First-principles data

1. CaFe4Sb12 (Im-3): DFT (PBE) density 7.366 g/cc, average distance from each atom to its closest neighbor 2.608 Å, a-axis length 9.196 Å, mean Ca-site bond distance (CN = 12) 3.414 Å [lab value: a = 9.162 Å (filled skutterudite)]
2. BaCaZr2O6 (Pmm2): DFT (PBE) density 5.103 g/cc, average distance from each atom to its closest neighbor 2.175 Å, a-axis length 4.176 Å, lattice parameter b 8.335 Å, mean Zr-site bond distance (CN = 5) 2.083 Å